DFT results

compound; space group; functional; sizes of the largest moments within atomic spheres (Co) [μB]; sizes of the largest moments within atomic spheres (O) [μB]
Ba2SrCo2O6; R-3m; HSE; 2.77; 0.29